First-principles data

At the GGA-PBEsol level, asymmetric CSL boundary of fcc Rh with an C interstitial, Σ75, 52.2°, (3 -4 0)/(2 -11 10) (number 128 of 141 candidate sites, most stable first, ranked by a machine-learned force field, solute areal density 0.92 nm⁻²) (remark: not checked against measurements) shows a segregation energy from its most stable site in bulk Rh (negative if bound) of 0.95 eV.